Simulation summary

BaSrLa$_{2}$F$_{10}$ in C2, No. 5 by DFT-r2SCAN (remark: doubtful: the cell and its end members may not have kept one structure) → formation energy referenced to the C2/c phases of BaLaF$_{5}$ and SrLaF$_{5}$ 2.587 meV/atom